Compound	Symmetry	System	Theory	Result	experimental value
TiMnIr2Br12	C2	-	rev-vdW-DF2	net moment 0.31 μB/atom	-
MgZnO₂	Pm	-	HSE06 hybrid DFT	computed widest gap near the Fermi level 3.365 eV; computed gap between filled and empty levels 3.365 eV	Mg0.5Zn0.5O (alloy): band gap 4.5 eV (film, metastable solid solution)
Ge4H	-	sheet, with Br for the outermost H	r2SCAN meta-GGA	electron affinity 5.56 eV	-
germanium-I (110) surface	-	10.2 Å thick hydrogen-passivated film	r2SCAN meta-GGA	ionization energy 4.56 eV	-
diplatinum silicide (Pt₂Si)	P31m	neutral platinum monovacancy (11-fold site), Pt-rich case, periodic cell with 27 atoms	GGA-PBEsol	defect formation energy 0.61 eV	-
Sr2TiNbO6	P4/mmm	-	GGA-PBE	density of states within about 0.4 eV of the Fermi level 0.214 states/eV per atom	-
Ca2NH	P-3m1	(11-20) surface, 3.5 Å film	PBEsol+D3	electron affinity 1.16 eV	-
In₉AlGa₂Te₃Se₉	P31m	-	PBE+D3(BJ)	volume 29.1 Å³/atom	-
SrAlSnH (112̄0) surface	P3m1	thickness t = 8.9 Å	SCAN	computed band gap 0.52 eV	-
InGaS₂ (100) surface	Pmn2₁	thickness t = 9.4 Å	GGA-PBEsol	ionization energy 5.76 eV	-
Ga2AlSb3	Imm2	(010) surface, 19.5 Å film	GGA-PBEsol	ionization energy 4.60 eV	-
Ge₃Si₁₁	Cm	neutral germanium monovacancy (site 1 of 3), Ge-rich case, periodic cell with 56 atoms	r2SCAN meta-GGA	defect formation energy 3.82 eV	-
ZrTiSi₂	P2₁/m	aluminum substitutional on silicon (next to 2 Si, 3 Ti and 4 Zr), dopant: Al, 6.25%	r2SCAN meta-GGA	density of states within about 0.4 eV of the Fermi level 0.361 states/eV per atom	-
SiTe2	-	In substituting for Si in a sheet, 8.33% In	GGA-PBE	height between the outermost atoms 3.400 Å; mean distance from the doped site to its 6 nearest neighbours 2.941 Å; change in area per atom 1.038 %	-
Mg₃MnO₄	Pm3̄m	-	DFT-LDA	largest spin moment on one atom 4.584 μB	-
NiPt	R3̄m	-	PET-OMat-S (machine-learned potential)	volume 13.5 Å³/atom	-